Computed values

With ωB97X-D3(BJ), we obtain for the metathesis reaction CoCl$_{2}$ + AlH(CH$_{3}$)$_{2}$ → CoHCl + Al(CH$_{3}$)$_{2}$Cl in the gas phase a Co-H distance (new bond in the first product) of 1.57 Å, a Co-H Mayer bond order (new bond in the first product) of 0.96, a Hirshfeld charge on the Co in the first product of 0.47 e, a Al-Cl distance (new bond in the second product) of 2.11 Å, a Al-Cl Mayer bond order (new bond in the second product) of 1.14 and a Hirshfeld charge on the Al in the second product of 0.58 e.